Calculated properties

SOGGA predicts that a neutral O vacancy (site 3 of 3) in monoclinic rubidium potassium iron oxide Rb₄K₂Fe₂O₅ [Cm] (26-atom cell) has a net spin magnetic moment per cell of 1.993 Bohr magnetons and a maximum local spin moment of 3.244 Bohr magnetons.
DFT (r2SCAN) predicts that rhombohedral lanthanum germanide LaGe₃ [R3̄m] has a near-Fermi-level density of states (DOS, window half-width ≈ 0.4 eV) of 0.402 states/eV per atom.
DFT (r2SCAN) gives HfTa2Si2 [P4/mbm] a formation enthalpy of -0.70 eV atom⁻¹.
DFT (PBEsol) predicts that cubic ruthenium palladium phosphide RuPdP [F4̄3m] has a near-Fermi-level density of states (DOS, window half-width ≈ 0.4 eV) of 0.435 states/eV per atom.
PET-OMAD-S (machine-learned potential) predicts that tetragonal Mg-Ti-Au compound MgTiAu₄ [P4/mmm] has an elastic stiffness coefficient c44 of 64.81 GPa and a Poisson's ratio ν_H in the Hill approximation of 0.392.
hybrid DFT (HSE06) predicts that the trigonal hafnium cobalt phosphide HfCo₂P₂(101̄1) surface [P3̄m1] (13.9 Å film) (remark: doubtful: it includes the strain energy of another functional's geometry) has a surface energy of 1.53 J m-2.
DFT (PBEsol) gives a neutral Co vacancy in tetragonal Ta-Co-Ni compound TaCo₂Ni [P4/mmm] (32-atom cell, from the pure elements) a defect formation energy of 2.00 eV.
DFT (PBEsol) gives a neutral Ca vacancy in CaMgSn6 [P4/mmm] (32-atom cell, from the pure elements) a defect formation energy of 1.95 eV.
sX-LDA gives monoclinic manganese platinum selenide MnPtSe₄ [C2/m] (remark: not the ground state) a maximum local spin moment of 4.425 Bohr magnetons.
DFT (r2SCAN) gives neutral interstitial Y in monoclinic yttrium scandium indium nitride YScIn₂N₄ [P2₁/m] (32-atom cell) a computed largest energy gap near the Fermi level of 1.056 eV and a computed energy of the lowest unoccupied state relative to the highest occupied state of 0.000 eV.
HSE06@PBE gives the cubic Li₂S(110) surface (12.0 Å film) a computed band gap E_g of 4.51 eV.
DFT (PBEsol) gives a (110) film of rubidium scandium oxide RbScO₂ (about 10 Å thick (on the ordered crystal's own axes), with Na for the outermost Rb) an E_vac − E_VBM of 4.86 eV.
DFT (PBEsol) gives rhombohedral CsKO₈Cl₂ [R3̄m] an elastic stiffness coefficient c44 of 9.19 GPa, a Poisson's ratio ν_H in the Hill approximation of 0.335, a polycrystalline longitudinal sound velocity of 2.701 km/s, a transverse wave speed c_T in a polycrystalline solid of 1.345 km/s and a Debye temperature derived from elastic moduli of 174.4 K.
DFT (LDA) gives tetragonal yttrium palladium silicide YPd₇Si₂ [I4/mmm] a near-Fermi-level density of states (DOS, window half-width ≈ 0.4 eV) of 0.302 states/eV per atom.
DFT (PBEsol) gives Bi substituting for Ti in B11 TiAu [P4/nmm] (1 in 16) a ΔE_sub of 1.72 eV.
DFT (r2SCAN) predicts that the rhombohedral Hg₂Zn₃SeTe₄(112̄0) surface [R3m] (4.4 Å film) has a CBM depth below vacuum of 3.49 eV.
hybrid DFT (HSE06) predicts that the hexagonal C40 TiSi₂(112̄0) surface (3.9 Å film) has a near-Fermi-level density of states (DOS, window half-width ≈ 0.2 eV) of 0.473 states/eV per atom.
HSE12 gives Hf2PdGe2 [P4/mbm] a computed band gap E_g of 0.00 eV.
optB88-vdW predicts that Ag substituting for W in WP2 [C2/m] (16.7% Ag) has a near-Fermi-level density of states (DOS, window half-width ≈ 0.4 eV) of 0.356 states/eV per atom.
hybrid DFT (HSE06) predicts that a Ge substitutional on Si in hexagonal scandium cobalt silicide Sc₂Co₃Si [P6₃/mmc] (1 in 6) has a ΔE_sub of 0.64 eV.
r²SCAN+D3(BJ) gives a W substitutional on Re in monoclinic lithium barium rhenium nitride LiBa₂ReN₄ [P2₁/m] (1 in 4) a ΔE_sub of 0.90 eV.
hybrid DFT (HSE06) predicts that Cd substituting for Co in VCo3 [Pm-3m] (1 in 24) has a near-Fermi-level density of states (DOS, window half-width ≈ 0.4 eV) of 0.343 states/eV per atom.
WC predicts that rhombohedral Al₆AsP₅ [R3] has a computed band gap E_g of 1.78 eV.
DFT (PBEsol) gives neutral interstitial Te in rhombohedral barium molybdenum telluride BaMo₆Te₈ [R3̄] (30-atom cell) (remark: doubtful: the average over energy may be far from the value at the Fermi level itself, and can even change the other way) a near-Fermi-level density of states (DOS, window half-width ≈ 0.4 eV) of 0.331 states/eV per atom.
DFT (PBEsol) gives tetragonal silver zinc vanadium oxide AgZnVO₄ [I4̄] a volume of 14.9 Å³ per atom.
DFT (r2SCAN) gives a neutral Hf vacancy in hexagonal Hf-Pt-Al compound HfPtAl [P6̄2c] (36-atom cell) an average outward relaxation of the first-neighbor shell around the defect of -0.050 Å and a maximum change in position of a host atom of 0.213 Å.
As measured, In2O3 (Ia-3) has an electron affinity of 4.5 eV. DFT (r2SCAN) predicts that the orthorhombic indium oxide In₂O₃(010) surface [Pbcn] (5.5 Å film) has a CBM depth below vacuum of 5.45 eV.
r²SCAN+D3(BJ) predicts that a sheet of Nb2Sn3S10 [C2/m] (1 layer) has a cleavage energy E_cl of 0.32 J m-2.
DFT (r2SCAN) gives the hexagonal hafnium iridium gallium germanide Hf₃Ir₃GaGe₂(101̄0) surface [P6̄2m] (16.9 Å film) a ⟨d_NN⟩ of 2.595 Å, a separation of the film's two opposite outermost atomic planes of 15.77 Å and a shortest interatomic contact of 2.467 Å.
DFT (PBEsol) gives monoclinic sodium lithium copper arsenide Na₃LiCu₂As₂ [Pm] an average nearest-neighbor distance around Na (CN = 15) of 3.232 Å and an average nearest-neighbor distance around Li (CN = 15) of 3.222 Å.
SCAN+rVV10 predicts that the tetragonal Ir-Pt-Sn compound IrPtSn₄(101) surface [P4/mmm] (14.8 Å film) (remark: doubtful: it includes the strain energy of another functional's geometry) has a surface energy of 0.92 J m-2.
DFT (PBEsol) predicts that the (10-10) surface of TiFeP [P-62m] (15.3 Å film) has a total magnetic moment per atom of 0.15 Bohr magnetons per atom.